Simulation summary

With r2SCAN+rVV10, we obtain for a neutral La-on-Ni antisite in La4NiGa3 (Pmm2) (32-atom cell, from the pure elements) (remark: doubtful: it includes the strain energy of another functional's geometry) a formation energy E_f of 1.1 eV.
With DFT-r2SCAN, we obtain for the point defect Sn(Ge) (3-fold site) in Rh2Pt2Ca3Ge4 (C2/m, no. 12) (1 in 12) a substitution energy of 0.5 eV.